Calculated properties

When the neutral point defect Al_{Au} (9-fold site) in monoclinic AlAu₂Sr₂ in C2/m, No. 12 (supercell size: 30 atoms) is calculated with r2SCAN, the average outward displacement of the defect's nearest neighbors is -0.125 Å and the maximum host-atom displacement is 0.213 Å.